Calculated properties

amorphous InGaZnO4 (cooled at 270 K/ps), Ga atom (bonded to 5 O; 3.82 Å from the defect) at interstitial H (charge -1; as H on metal; nearest metals Zn at 1.6 Å, In at 1.8 Å, Zn at 3.0 Å, Ga at 3.2 Å and In at 3.3 Å) by DFT-r2SCAN (remark: not checked against measurements; a learned potential made the glass; usually not the lowest form at this charge; includes a lasting rearrangement of the glass; without the cell's charged background, about 0.2 eV higher per unit of positive charge; with the core hole its sign may differ) -> initial-state Ga 1s binding-energy shift (relative to its element's mean in the defect-free film) -0.37 eV, initial-state Ga 1s binding-energy shift (relative to the same atom without the defect) 0.10 eV
non-crystalline In–Ga–Zn oxide with [In]:[Ga]:[Zn] = 2:1:1, Ga atom (bonded to 4 O; 3.86 Å from the defect) at interstitial H (charge -1; as a hydroxyl; nearest metals Ga at 2.4 Å, Zn at 2.6 Å, Ga at 2.6 Å, Ga at 2.6 Å and In at 2.9 Å) by DFT-r2SCAN (remark: not checked against measurements; a learned potential made the glass; the structure isn't a minimum in HSE06; metals trap two of the electrons, and in HSE06 such forms are almost never as stable as charge +1; includes a lasting rearrangement of the glass; without the cell's charged background, about 0.2 eV higher per unit of positive charge; with the core hole its sign may differ) -> initial-state Ga 1s binding-energy shift (relative to its element's mean in the defect-free film) 0.34 eV, initial-state Ga 1s binding-energy shift (relative to the same atom without the defect) 0.24 eV
non-crystalline In–Ga–Zn oxide with [In]:[Ga]:[Zn] = 1:4:1, Ga atom (bonded to 6 O; 2.51 Å from the defect) at interstitial H (charge +1; as a hydroxyl; nearest metals Ga at 2.4 Å, Ga at 2.5 Å, Ga at 2.6 Å, Ga at 2.6 Å and In at 2.7 Å) by DFT-r2SCAN (remark: not checked against measurements; a learned potential made the glass; without the cell's charged background, about 0.2 eV higher per unit of positive charge; with the core hole its sign may differ) -> initial-state Ga 1s binding-energy shift (relative to its element's mean in the defect-free film) -0.24 eV, initial-state Ga 1s binding-energy shift (relative to the same atom without the defect) 0.27 eV
amorphous Ga-Zn oxide (Ga:Zn = 5:1), Ga atom (bonded to 5 O; 3.88 Å from the defect) at an O vacancy holding one H (charge -1; as H on metal; the missing O was bonded to 2 Ga and 1 Zn; nearest metals Ga at 1.2 Å, Ga at 1.8 Å, Zn at 2.5 Å, Ga at 3.3 Å and Ga at 3.3 Å) by DFT-r2SCAN (remark: not checked against measurements; a learned potential made the glass; metals trap two of the electrons, and in HSE06 such forms are almost never as stable as charge +1; without the cell's charged background, about 0.2 eV higher per unit of positive charge; with the core hole its sign may differ) -> initial-state Ga 1s binding-energy shift (relative to its element's mean in the defect-free film) -0.25 eV, initial-state Ga 1s binding-energy shift (relative to the same atom without the defect) -0.20 eV